{"formula": "Zr₂Ta₄C₅Si", "sg": "Pm", "case": "neutral nitrogen interstitial defect, vs. pure elements, 24 atoms/cell", "xc": "HSE06", "remark": "doubtful: it includes the strain energy of another functional's geometry", "formation enthalpy [eV]": 0.40}
{"formula": "magnesium gold antimonide MgAuSb", "sg": "I-4m2", "case": "tellurium substitutional on antimony, -2% biaxial strain in the (001) plane, 1/8 doping", "xc": "TASK", "D(E) averaged from about 0.4 eV below to about 0.4 eV above EF [states/eV per atom]": 0.150}
{"formula": "TiNb5C3", "sg": "R3", "case": "neutral Nb vacancy (site 3 of 3), 36-atom cell", "xc": "HSE12", "D(E) averaged from about 0.4 eV below to about 0.4 eV above EF [states/eV per atom]": 0.388}
{"formula": "palladium silicide Pd₅Si", "sg": "Cmcm", "case": "neutral oxygen interstitial defect, simulation box of 36 atoms", "xc": "mBEEF", "D(E) averaged from about 0.4 eV below to about 0.4 eV above EF [states/eV per atom]": 0.641}
{"formula": "molybdenum cobalt silicide MoCoSi", "sg": "F-43m", "case": "(110) face, 3.9 Å thick", "xc": "LDA", "magnetic moment per atom [μ_B/atom]": 0.00}
{"formula": "M-yttrium orthotantalate", "sg": "C2/c", "case": "arsenic substitutional on oxygen (3-fold site), 1 out of 16", "xc": "PBEsol", "total magnetic moment per cell [Bohr magnetons]": 1}
{"formula": "ordered Ge₀.₂₅Si₀.₇₅ (100) surface", "sg": "Pmmn", "case": "hydrogen-terminated film, 5.8 Å thick", "xc": "PBEsol", "theoretical band gap [eV]": 1.40}
{"formula": "chalcopyrite-type zinc tin antimonide", "case": "cadmium substitutional on tin, 1 out of 8", "xc": "PBEsol", "substitution energy [eV]": 0.53}
{"formula": "molybdenum nickel silicide MoNiSi", "sg": "Pnma", "xc": "SOGGA", "remark": "doubtful: it includes the strain energy of another functional's geometry", "enthalpy of formation [eV atom⁻¹]": -0.60}
{"formula": "Sc₂RuIr intermetallic", "sg": "Fm-3m", "case": "(110) face, 9.0 Å thick", "xc": "HSE06", "D(E) averaged from about 0.2 eV below to about 0.2 eV above EF [states/eV per atom]": 0.586}
{"formula": "V₂MoAl intermetallic", "sg": "P4₂/mmc", "case": "tungsten substitutional on molybdenum, doped with 12.5% tungsten", "xc": "PBEsol", "D(E) averaged from about 0.4 eV below to about 0.4 eV above EF [states/eV per atom]": 1.172}
{"formula": "VNi2Zn", "sg": "P4/mmm", "case": "(110) surface, 9.0 Å film", "xc": "HSE06", "remark": "doubtful: it includes the strain energy of another functional's geometry", "surface energy [J/m^2]": 2.23}